DFT results

Crystal & System & Method & Remark & Result \\
\hline
dehydrated a-SiO2 surface carrying free OH groups (1.4 per nm²) alongside strained, exposed Si atoms & C atom (in C4H10N; bonded to 3 H and C; one of 2 alike) of reacted SiH2(NEt2)2 (split into C4H12NSi (on O) and C4H10N (on Si)), coverage 0.69 per nm² & PBEsol ΔSCF on r²SCAN+rVV10 geometries & its lab check passed, but had no case like this; one small patch, and a learned potential made the glass; the surface is metastable, as it has a lower form; other products may be lower & EB(C 1s) (adsorbate-free surface E_vac = 0, calibrated to one experimental line) 290.21 eV \\
clean RuAl(110) & C atom (bonded to 3 H and N, and to Ru of the surface; one of 4 alike) of intact adsorbed Ta(NMe2)5, coverage 1.00 per nm² & PBEsol ΔSCF on r²SCAN+rVV10 geometries & its lab check passed, but had no case like this; at best metastable, as a reacted form is lower & C 1s core-level binding energy relative to EF (calibrated against one experimental peak) 285.07 eV \\
Ru(0001), with a quarter layer of O in hcp hollows (2×2) & C atom (bonded to H and 2 O) of intact adsorbed HCOOH, coverage 0.99 per nm² & RPBE ΔSCF on r²SCAN+rVV10 geometries & - & C 1s core-level binding energy relative to EF (calibrated against one experimental peak) 287.28 eV \\
hydroxylated monoclinic HfO2(-111) surface (2.3 terminal OH/nm², 2.3 bridging OH/nm²) & C atom (in C6H15O3Si; bonded to 2 H, O and C; one of 3 alike) of the adsorbed product of the step O-H* + Si(OEt)4 → O-Si(OEt)3* + EtOH, coverage 0.76 per nm² & PBEsol ΔSCF on r²SCAN+rVV10 geometries & its lab check passed, but had no case like this; the product may have lower forms & EB(C 1s) (adsorbate-free surface E_vac = 0, calibrated to one experimental line) 291.20 eV \\